Calculated properties

crystal, system, method, remark, result
porous organosilicate glass (SiCOH) with a CH3:Si ratio of 2:3 (Si27C18O45H54 model), one NH3 molecule, rev-vdW-DF2 on r²SCAN+rVV10 geometries, "not checked against measurements; the glass is a bond-switching model; in some cells what the saddle joins is unconfirmed, or one of the path's saddles is unconfirmed, so the barrier may be too low, or a lower path may be missing, or the top is approximate, as no saddle converged", "barrier to permeation (highest point of the easiest path through the glass, relative to the free gas, median over 5 cells) -0.21 eV; barrier to diffusion (highest point of the easiest path through the glass, relative to the lowest site, median over 5 cells) 0.21 eV"
amorphous fluorinated silicon oxide (SiOF) with 7 at.% fluorine (simulation cell Si36F8O68), "one Cl2 molecule, at the diffusion-path bottleneck for a single cell, surrounding ring of 11 Si and 11 O, nearest atom of the undisturbed glass 1.98 Å from the centre, closest gas–glass pair Cl–F at 2.76 Å", r²SCAN+rVV10, not checked against measurements; the glass is a bond-switching model, "barrier to permeation (highest point of the easiest path through the glass, relative to the free gas) 1.07 eV; barrier to diffusion (highest point of the easiest path through the glass, relative to the lowest site) 1.53 eV; zero-point correction to the barrier to permeation 0.04 eV"
densified amorphous SiO2 network, "one triplet O2 molecule, at the limiting constriction of one model cell, a ring with 10 Si and 10 O, centered 1.96 Å from the closest atom of the gas-free glass, tightest contact O–O at 2.38 Å", PBE0-D3(BJ) on r²SCAN+rVV10 geometries, not checked against measurements; the glass is a bond-switching model; the search can miss sites where the gas takes an electron or reacts, "barrier to permeation (highest point of the easiest path through the glass, relative to the free gas) 1.13 eV; barrier to diffusion (highest point of the easiest path through the glass, relative to the lowest site) 1.29 eV"
organosilicate glass (SiCOH) with one methyl group to three Si (modelled as Si30C10O55H30), "one CO2 molecule, at one cell's bottleneck, centred 1.24 Å from the nearest atom of the undisturbed glass, closest contact C to H 2.37 Å", PBE0-D3(BJ) on r²SCAN+rVV10 geometries, "not checked against measurements; the glass is a bond-switching model; one of the path's saddles is unconfirmed, so the barrier may be too low", "barrier to permeation (highest point of the easiest path through the glass, relative to the free gas) 0.26 eV; barrier to diffusion (highest point of the easiest path through the glass, relative to the lowest site) 0.63 eV"
BPSG oxide with atomic ratios B/Si = 3/14 and P/Si = 2/14 (simulation cell Si28B6P4O75), one Kr atom, PBE0-D3(BJ) on r²SCAN+rVV10 geometries, not checked against measurements; the glass is a bond-switching model; in some cells counted from a lower form of the glass, "barrier to permeation (highest point of the easiest path through the glass, relative to the free gas, median over 5 cells) 1.63 eV; barrier to diffusion (highest point of the easiest path through the glass, relative to the lowest site, median over 5 cells) 1.75 eV"
amorphous organosilica (SiCOH) with a quarter of its siloxane linkages replaced by Si-CH2-Si (represented by Si32C16O48H32), "one Xe atom, bottleneck in one cell, ring of 8 Si + 1 C + 7 O, center 1.81 Å from the closest atom of the pristine glass, closest contact d(Xe–H) = 2.71 Å", rev-vdW-DF2 on r²SCAN+rVV10 geometries, not checked against measurements; the glass is a bond-switching model, "barrier to permeation (highest point of the easiest path through the glass, relative to the free gas) 1.31 eV; barrier to diffusion (highest point of the easiest path through the glass, relative to the lowest site) 1.67 eV"